rev-vdW-DF2 run on Ge3As2Te6 in R-3m finished: magnetic moment = 0.00 μB per atom
r²SCAN run on Pd7 Te1 in Fm-3m finished: magnetic moment = 0.00 μB per atom
r2SCAN+rVV10 run on As4 In4 Te5 Zn5 in Cmc21 finished: binding energy of a hydrogen-like donor = 7.7 meV, orbital radius of a hydrogen-like donor = 79.0 Å, static permittivity that screens a point charge = 11.8
r²SCAN run on As14 In19 Te7 in P31m finished: shear modulus = 17 GPa, Young's modulus = 45 GPa
r²SCAN run on Ba12 O20 Sr1 in I4mm finished: shear modulus = 38 GPa, Young's modulus = 98 GPa
r²SCAN run on ZrOs2Si2 in I4/mmm, (001) surface (remark: on (001), next to Si and Zr) finished: barrier to splitting gaseous H2 in r2SCAN = 0.03 eV, barrier to splitting adsorbed H2 in r2SCAN = 0.34 eV, transition-state energy for splitting H2 in r2SCAN = 0.03 eV, energy of H2's fragments side by side in r2SCAN = -0.24 eV
B3LYP run on Sn12Ge11TeO48 in P2/m finished: magnetic moment = 0.00 μB per atom
r²SCAN run on Li10 Ni9 O24 Ta4 in P1 finished: formation energy = -2.11 eV per atom
HSEsol run on N5 Sc1 Th3 in P3m1 finished: calculated least direct gap = 2.04 eV, calculated band gap with spin-orbit coupling = 1.82 eV, density = 9.20 g/cm³, energy above competing phases = 160 meV/atom
r2SCAN+rVV10, against HSE06's band edges run on Br3 Pt1 S4 Sb1 Si1 in P-1, B substituting for Si (BSi) finished: defect's donor level, below the conduction-band bottom = 1.68 eV, defect's acceptor level, above the valence-band top = 1.16 eV, defect's deepest level, from the nearer band edge = 1.01 eV, peak energy of the acceptor's emission = 0.83 eV, defect's classical barrier to capture = 0.52 eV
r²SCAN run on Li2 O4 W1 in P-1 finished: shear modulus = 23 GPa, Young's modulus = 60 GPa
r2SCAN+rVV10 run on InAlP2 in Pna21 finished: formation energy = -0.54 eV per atom
r²SCAN run on Nb29 S4 Se6 in C2/m finished: shear modulus = 35 GPa, Young's modulus = 94 GPa
r²SCAN run on AlSbO4 in I41md finished: bulk modulus = 222 GPa
r2SCAN+rVV10 run on In2 Te8 Zr5 in C2/m finished: bulk modulus = 47 GPa
r2SCAN+rVV10, against HSE06's band edges run on Ag3 S6 Sb2 Sc1 in R3, Pd substituting for Ag (PdAg) finished: defect's acceptor level, above the valence-band top = 0.20 eV, defect's deepest level, from the nearer band edge = 0.20 eV, peak energy of the acceptor's emission = 1.49 eV, defect's classical barrier to capture = 3.14 eV